DFT results

According to HISS+SOC, a (010)-oriented surface of GaAl<sub>2</sub>Sb<sub>3</sub> (Cc) (thickness t = 19.5 Å) has a computed energy gap of 1.19 eV.